## aluminium arsenide (AlAs), Hf_{Al} defect, charge +1, no free-carrier scattering, 1e20 defects/cm³
r2SCAN + T-matrix and Boltzmann transport results
remark: this method missed its lab check on dopants that give free carriers
lattice thermal conductivity at 300 K with defect scattering from the mass difference only: 33.1 W/(m·K)

## a Si dangling bond (backed by two N and one O) near the interface of Si4O5N2 on Si(001), 1.9 Å into the amorphous Si4O5N2 from interface 1, total charge 0, reaction: Si-H + H2O → Si-OH + H2
r²SCAN results
remark: one path at one site in one model; only H's modes are counted; not checked against measurements
change in forward barrier height due to zero-point energy, for hydrogen: -0.146 eV
ΔE_ZPE‡ (forward, D): -0.103 eV
ΔZPE of the reverse barrier with hydrogen: 0.095 eV
ΔE_ZPE,rev (D): 0.067 eV
zero-point energy contribution to ΔE of reaction, with hydrogen: -0.241 eV
difference in zero-point energy between products and reactants, with deuterium: -0.170 eV

## magnesium monoxide (MgO), Al_{Mg} defect, charge +1, no free-carrier scattering, 1e20 defects/cm³
PBEsol (partly with r2SCAN force constants) + T-matrix and Boltzmann transport results
remark: the same calculation in r2SCAN missed its lab check on dopants that give free carriers; the defect's scattering is probably a little low
κL at 200 K: 77.8 W/(m·K)
κL at 400 K: 36.4 W/(m·K)
κL at 600 K: 23.0 W/(m·K)

## vdW heterojunction of 1L HfS2 on 1L ZrS2 with antiparallel AbC-BaC stacking order, sites lettered from the bottom, anions in capitals, strained to a common lattice
rev-vdW-DF2 with spin-orbit coupling results
remark: not checked against measurements
valence band maximum at the Γ point with respect to the top-surface vacuum level: -6.477 eV
VBM weight on layer 1 from the bottom: 23 %
VBM weight on layer 2 from the bottom: 77 %
conduction band edge at M with respect to the vacuum level above the slab: -5.547 eV
layer-projected weight of the conduction band minimum (CBM) on layer 1 from the bottom: 98 %
layer-projected weight of the conduction band minimum (CBM) on layer 2 from the bottom: 2 %

## calcium-doped HfO2 in the polar Pca2_1 phase, Ca on 3.12% of cation sites with compensating V_O on 1.56% of O sites, (111) film at +1% biaxial strain, one quasi-random Hf31CaO63 cell
r2SCAN+rVV10 results
mean qB(Ca): 1.58 e
mean qB(Hf): 2.73 e
mean qB(O): -1.37 e

## dissociative attachment process e + POCl3 → Cl + POCl2⁻ in the gas phase
B2GP-PLYP-D3(BJ)//ωB97X-D3(BJ) results
remark: not checked against measurements
minimum energy thermochemically required for the reaction at 0 K: -0.03 eV

## wurtzite ZnO with Na on 8.33% of the cation sites and Ga on 8.33% of the cation sites, stress-free, one quasi-random Zn40Na4Ga4O48 cell
HSE06 results
remark: not checked against measurements
static k value perpendicular to the c-axis at fixed strain: 8.29
c-axis static dielectric constant, strain-clamped: 9.24

## SiClOC(CH3)(CHC(CH3)(O))* → acac* + SiCl* on Ni/Si-terminated NiSi(111), acac: acetylacetonate
rev-vdW-DF2 results
remark: not checked against measurements
ΔE_rxn (species adsorbed separately): -0.52 eV

## amorphous Ga2O3, O atom (bonded to 3 Ga at 1.86 to 1.89 Å) (the 3rd highest in coupling of 3 such), defect-free, quenched sample 1
LAK on r2SCAN geometries results
remark: such values missed their lab check; a learned potential made the glass
C_Q(¹⁷O): 4.94 MHz

## perovskite CaTiO3 with 2 Sc for Ti and 1 O vacancy in 8 formula units, lowest arrangement found, stress-free, space group P1, pseudocubic axes a ≤ b ≤ c
PBEsol on r2SCAN+rVV10 geometries results
remark: not checked against measurements
a-axis Born effective charge averaged over the Ca atoms: 2.43 e
average Born dynamical charge of Ca along b: 2.45 e
mean Born effective charge Z*cc of Ca: 2.50 e
a-axis Born effective charge averaged over the Sc atoms: 4.64 e
average Born dynamical charge of Sc along b: 4.54 e
mean Born effective charge Z*cc of Sc: 4.94 e

## polar orthorhombic hafnium dioxide (space group Pca21), O_{i} defect, charge -1, spin 1/2, about C1 symmetry, nucleus: O with 1 O at 2.00 Å and 4 Hf at 2.07 to 2.88 Å, part of the defect and with the most spin
r2SCAN on HSE06 geometries results
remark: this charge is never the stable one; the electron may be partly the host's own; in a test radical the isotropic part was over 25% off the all-electron value
a_iso(¹⁷O): -89.9 MHz
¹⁷O axial hyperfine parameter b with A∥ = a + 2b: -86.2 MHz

## CHCHC adsorbate on Al3Ti(110), Al-terminated
rev-vdW-DF2 results
Bader net charge Q_ads: -2.88 e
ΔΦ (after minus before adsorption) at one adsorbate per 1.4 nm²: -0.12 eV
highest harmonic vibrational frequency of the adsorbate: 2898 cm^-1

## amorphous Si2N2O, one N2 molecule
PBE0-D3(BJ) on r2SCAN+rVV10 geometries results
remark: not checked against measurements; a learned potential made the glass; for the intact gas, which may also react with the glass
energy barrier for permeation from the gas phase to the highest saddle point on the most favourable path through the glass, median across 5 simulation cells: 4.44 eV
activation energy for diffusion, from the most stable site to the top of the easiest path through the glass (median of 5 cells): 3.86 eV

## organosilicate glass (SiCOH) with CH2 as a quarter of its bridges (modelled as Si32C16O48H32), one HF molecule, at one cell's bottleneck, in a ring of 7 Si, 1 C and 6 O atoms, centred 2 Å from the nearest atom of the undisturbed glass, closest contact H to O 1.45 Å
rev-vdW-DF2 on r2SCAN+rVV10 geometries results
remark: not checked against measurements; the glass is a bond-switching model
permeation barrier (highest point on the lowest-barrier path through the glass, relative to the free gas): 0.34 eV
overall diffusion barrier along the optimal minimum-energy path (MEP) through the glass, referenced to the lowest-energy site: 0.86 eV

## a free-standing (101) film of 4 cation layers cut from polar orthorhombic (Pca21) ZrO2, polar axis c, with 1 × (F⁻ added on the positive face and O replaced by F on the negative face) per 37 Å² cell
HSE06 on r2SCAN+rVV10 geometries results
remark: not checked against measurements; the k-mesh can miss a band edge
electron affinity χ of the positively poled surface, referenced to the bulk conduction band minimum: 2.41 eV
EA (bulk band edge, negative polar face): 3.11 eV

## near-interface Si dangling-bond defect (two Ge neighbors, one Si neighbor) in HfO2/SiO2/strained Si0.75Ge0.25(001) (lattice-matched in plane to Si), 0.6 Å into the Si0.75Ge0.25 from interface 4, the lower (001) face of Si0.75Ge0.25 against SiO2, total charge 0, reaction: Si-H + H′2 → Si-H′ + HH′
HISS results
remark: one path at one site in one model; more than one step, with one saddle converged; the same calculation in HSE06 missed its lab check
forward activation energy: 3.18 eV
activation energy for the reverse reaction, Ea,r: 3.18 eV

## O(2×1)/Mo(110) with threefold-hollow adsorption at θ_O = 0.5, W atom (bonded to 6 C) of intact adsorbed W(CO)6, coverage 0.89 per nm²
RPBE ΔSCF on r2SCAN+rVV10 geometries results
remark: its lab check passed, but had no case like this; its calibration, in a metal, may not carry over; at best metastable, as a reacted form is lower; less sure for a transition metal in a compound
W 4f7/2 core-electron binding energy (CEBE) from EF on a scale anchored to one measured line: 31.20 eV

## gas-phase dissociation Hacnac → CH3NHC(CH)CH3 + CH3CO, parent molecule: 4-methylamino-3-penten-2-one
r2SCAN-D4//ωB97X-D3(BJ) results
remark: not checked against measurements
ΔE_diss(0 K): 4.48 eV

## gaseous SiF2Br⁺, singlet, cation of: bromodifluorosilyl radical
ωB97X-D3(BJ) results
Hirshfeld charge q(Si): 0.88 e
Hirshfeld charge on each F atom: -0.08 e
Hirshfeld charge q(Br): 0.27 e

## gaseous Co(CO)3(NO), name: tricarbonyl(nitrosyl)cobalt
ωB97M-V//ωB97X-D3(BJ) results
remark: spin-contaminated
E(cation, optimized) − E(cation, neutral geometry): -0.65 eV
E(anion, optimized) − E(anion, neutral geometry): -0.51 eV

## L12 Cu3Au (space group Pm-3m)
LAK results
remark: not checked against measurements
ρ₀ × λ, isotropic constant electron mean free path: 8.94 ×10⁻¹⁶ Ω m²

## amorphous In-Ga-Zn-O (In:Ga:Zn = 4:2:3), In atom (neighbours O at 2.05, 2.07, 2.14, 2.17 and 2.32 Å; nearest metal Ga at 3.02 Å; 2.72 Å from the defect) at interstitial H (charge +1; as a hydroxyl; nearest metals Zn at 2.3 Å, Zn at 2.4 Å, In at 2.7 Å, In at 2.8 Å and Ga at 2.9 Å)
HSE06 ΔSCF on r2SCAN geometries results
remark: not checked against measurements; a learned potential made the glass; the structure isn't a minimum in HSE06; includes a lasting rearrangement of the glass; without the cell's charged background, about 0.2 eV higher per unit of positive charge
In 3d chemical shift in binding energy, referenced to the average of all In sites in the defect-free film: 0.35 eV

## a-Ga-Zn-O (cation ratio Ga:Zn = 5:1), Ga atom (bonded to 4 O; 3.27 Å from the defect) at an O vacancy holding two H (charge +2; as one H on metal and a hydroxyl; the missing O was bonded to 2 Ga and 2 Zn; nearest metals Ga at 1.8 Å, Zn at 2.2 Å, Ga at 2.3 Å, Zn at 2.5 Å and Ga at 3.2 Å)
HSE06 on r2SCAN geometries results
remark: such values missed their lab check; a learned potential made the glass
quadrupole interaction constant C_Q of the ⁷¹Ga nucleus: 15.6 MHz

## hydrogenated amorphous silicon carbonitride (SiCN:H) with 39% H (modelled as Si36N22C28H54), reaction Si-CH3 + HBr → Si-Br + CH4 of one molecule with one Si-CH3 bond, at one 1.87 Å bond picked for a low product, with the attacked Si bonded to 2 N and 2 C, and the leaving C to 3 H and 1 Si at angles of 110°, 111° and 113° to the bond
transition-state theory on r2SCAN+rVV10 results
remark: not checked against measurements; the glass is a bond-switching model; no tunnelling or back reaction
lg A at 25 °C (prefactor A in s⁻¹, incl. ZPVE contribution): 13.3
log₁₀ of the elementary-step rate constant in s⁻¹ once the molecule has reached the bond, at 400 °C: 9.1
log10(r/s⁻¹) for the per-bond rate r at 400 °C and an equilibrium gas pressure of 1 bar: -0.7
lg A at 400 °C (prefactor A in s⁻¹, incl. ZPVE contribution): 12.9
log₁₀ of the elementary-step rate constant in s⁻¹ once the molecule has reached the bond, at 900 °C: 10.6
log10(r/s⁻¹) for the per-bond rate r at 900 °C and an equilibrium gas pressure of 1 bar: 2.0